DFT results

Formula, Case, Theory, Result
sixth transition state in the aqueous cleavage of the Si-N bond of Si(NH2)2(OH)-NHSiH3 (a cluster model of silicon nitride) by HF, "3 further explicit waters, etchant at 1 mol/L, associative path; at this point: H transfer", B3LYP-D4/C-PCM, Si(central)–N(leaving) bond length 1.976 angstrom; imaginary frequency (absolute value) 858 cm⁻¹
the third transition state in the aqueous cleavage of the Si-N bond of SiF3-NHSiH3 (a cluster model of silicon nitride) by H2F3⁻, "3 further explicit waters, etchant at 1 mol/L, associative path; at this point: Si-O forms", B3LYP-D4/C-PCM, Si(central)–N(leaving) bond length 1.906 angstrom; imaginary frequency (absolute value) 75 cm⁻¹; bond-forming Si–O distance 3.149 angstrom; ∠(incoming group···central atom–leaving group) 88 °
sixth intermediate in the aqueous cleavage of the Si-N bond of Si(NH2)2(OH)-NHSiH3 (a cluster model of silicon nitride) by HF, "3 further explicit waters, etchant at 1 mol/L, associative path; at this point: adduct", B3LYP-D4/C-PCM, Si(central)–N(leaving) bond length 2.130 angstrom; d(Si–F) of the new bond 1.723 angstrom; entering group–reaction centre–leaving group bond angle 83 °
third transition state in the aqueous cleavage of the Si-N bond of Si(NH2)2(OH)-NHSiH3 (a cluster model of silicon nitride) by F⁻ with NH4⁺, "3 further explicit waters, etchant at 1 mol/L, its parts already together, associative path; at this point: H transfer", B3LYP-D4/C-PCM, Si(central)–N(leaving) bond length 1.742 angstrom; imaginary frequency (absolute value) 542 cm⁻¹
the second transition state in the aqueous cleavage of the Si-N bond of Si(NH2)3-NHSiH3 (a cluster model of silicon nitride) by HCl, "3 further explicit waters, etchant at 1 mol/L, its parts already together, associative path; at this point: Si-N breaks", B3LYP-D4/C-PCM, Si(central)–N(leaving) bond length 2.789 angstrom; imaginary frequency (absolute value) 56 cm⁻¹
second transition state in the aqueous cleavage of the Si-N bond of Si(NH2)3-NH2 (a cluster model of silicon nitride) by HF with H3O⁺, "3 further explicit waters, etchant at 1 mol/L, its parts already together, associative path; at this point: H transfer", B3LYP-D4/C-PCM, Si(central)–N(leaving) bond length 1.878 angstrom; imaginary frequency (absolute value) 392 cm⁻¹
third transition state in the aqueous cleavage of the Si-N bond of Si(NH2)F2-NH2 (a cluster model of silicon nitride) by HF with H3O⁺, "3 further explicit waters, etchant at 1 mol/L, its parts already together, associative path; at this point: Si-O forms", B3LYP-D4/C-PCM, Si(central)–N(leaving) bond length 1.869 angstrom; imaginary frequency (absolute value) 40 cm⁻¹; bond-forming Si–O distance 3.161 angstrom; ∠(incoming group···central atom–leaving group) 101 °
second transition state in the aqueous cleavage of the Si-N bond of Si(NH2)2(OH)-NHSiH3 (a cluster model of silicon nitride) by acetic acid, "3 further explicit waters, etchant at 1 mol/L, associative path; at this point: H transfer", B3LYP-D4/C-PCM, Si(central)–N(leaving) bond length 1.732 angstrom; imaginary frequency (absolute value) 731 cm⁻¹